r2SCAN+rVV10 on rev-vdW-DF2 geometries run on pristine Mo(110), ordered monolayer of the sulfonic acid C8H18O3S (R-SO3H → RSO3* + ½ H2, R = octyl), Γ = 4.77 molecules nm⁻², 1/cell (remark: this kind of calculation missed its lab check; such changes were mostly too negative) finished: change in work function on coating = -3.19 eV
rev-vdW-DF2 run on pristine anatase TiO2(101), ordered monolayer of the sulfonic acid C6H6O3S (R-SO3H → RSO3* + H*, R = phenyl, H* on a surface anion), Γ = 3.45 molecules nm⁻², 2/cell (remark: this kind of calculation missed its lab check; such changes were mostly too negative) finished: change in work function on coating (the step in the vacuum level, with no band bending) = -1.16 eV
BEEF-vdW on rev-vdW-DF2 geometries run on pristine (0001) face of the α polymorph of Al2O3, ordered monolayer of the amine C10H6F17N (R-NH2 → RNH2*, R = 1H,1H,2H,2H-perfluorodecyl), Γ = 2.04 molecules nm⁻², 2/cell (remark: this kind of calculation missed its lab check; such changes were mostly too negative) finished: change in work function on coating (the step in the vacuum level, with no band bending) = -0.85 eV
optB88-vdW on rev-vdW-DF2 geometries run on bare monoclinic HfO2(001), ordered monolayer of the phosphonic acid C2H7O3P (R-PO(OH)2 → RPO3H* + H*, R = ethyl, H* on a surface anion), 3.79 molecules per nm², 1 per cell (remark: this kind of calculation missed its lab check; such changes were mostly too negative) finished: change in work function on coating (the step in the vacuum level, with no band bending) = -1.64 eV
r2SCAN+rVV10 on rev-vdW-DF2 geometries run on bare Cu2O(111), ordered monolayer of the phosphonic acid C11H26NO3P (R-PO(OH)2 → RPO3H* + H*, R = 11-aminoundecyl, H* on a surface anion), 4.84 molecules per nm², 3 per cell (remark: this kind of calculation missed its lab check; such changes were mostly too negative; a non-stoichiometric surface may be more stable; not every molecule is bonded to the surface; protons moved, so the layer isn't quite the equation's product; includes a rearrangement of the surface) finished: change in work function on coating (the step in the vacuum level, with no band bending) = -1.61 eV
optB88-vdW on rev-vdW-DF2 geometries run on pristine Ru(0001), ordered monolayer of the thiol C6H6S (R-SH → RS* + ½ H2, R = phenyl), Γ = 3.97 molecules nm⁻², 2/cell (remark: this kind of calculation missed its lab check; such changes were mostly too negative; noisy by about 0.05 eV) finished: change in work function on coating = -2.07 eV
r2SCAN+rVV10 on rev-vdW-DF2 geometries run on pristine Cu(100), ordered monolayer of the carboxylic acid C3H6O2 (R-COOH → RCOO* + ½ H2, R = ethyl), Γ = 3.94 molecules nm⁻², 1/cell (remark: this kind of calculation missed its lab check; such changes were mostly too negative) finished: change in work function on coating = -1.12 eV
BEEF-vdW on rev-vdW-DF2 geometries run on bare TiN(100), ordered monolayer of the carboxylic acid C13H10O2 (R-COOH → RCOO* + ½ H2, R = biphenyl-4-yl), 4.48 molecules per nm², 2 per cell (remark: this kind of calculation missed its lab check; such changes were mostly too negative) finished: change in work function on coating = -0.09 eV